First-principles data

hexagonal In3 La5 (P6₃/mcm) was studied in PBE, where its formation enthalpy equals -0.36 eV atom⁻¹.